Compound & Space group & Case & Theory & Remark & Vacuum work function [eV] \\
\hline
WGe2 (tungsten digermanide) & Pnma & (100) facet, film 9.5 angstroms in thickness & r2SCAN & - & 5.0 \\
FrK2CrO4 & I-42m & (100) surface, 15.9 Å film & PBEsol & - & 2.4 \\
Sc3GeS2 & - & thin (001)-oriented layer, around 11 Å thick, {110} surface in the parent cubic setting, substitutional Ga on the outermost Sc sites & HSE06 & - & 4.9 \\
Ru4RhNi & P3m1 & (11-20) surface, 6.7 Å film & r2SCAN & - & 4.5 \\
MoNiB2 & Pnma & (001) facet, film 13.4 angstroms in thickness & HSE06 & - & 4.6 \\
Sr2TcO4 & I4/mmm & (001) facet, film 12.8 angstroms in thickness & LDA & - & 2.3 \\
Rh4Ni5 & - & thin (100)-oriented layer, thickness ≈ 8 Å, indexed as {110} in the underlying cubic cell & r2SCAN & doubtful & 4.3 \\
Y5HfN6 & C2/m & (010) surface, 15.2 Å film & r2SCAN & - & 2.6 \\
Hf2NbGe & P4/mmm & (110) facet, film 9.8 angstroms in thickness & r2SCAN & - & 4.3 \\
RuNi2Cu2 & R-3m & (11-20) surface, 8.9 Å film & r2SCAN & - & 4.5 \\
In3AsSb2 & Cmc2_1 & (010) facet, film 9.3 angstroms in thickness & r2SCAN & - & 4.3 \\
ordered Sb2Se1.5Te1.5 & Immm & (010) facet, film 9.1 angstroms in thickness & BLYP & - & 4.0 \\
MoCo2 & P6_3/mmc & (10-10) facet, film 4.0 angstroms in thickness & r2SCAN & doubtful & 4.6 \\
NiSe (nickel selenide) & P-3m1 & 2D sheet, number of layers: 4 & BEEF-vdW & - & 5.0 \\
V4Mo5 & C2/m & (110) facet, film 14.9 angstroms in thickness & r2SCAN & - & 4.0 \\
PtAgCu2 & R-3m & (11-20) facet, film 4.1 angstroms in thickness & BEEF-vdW & - & 4.8 \\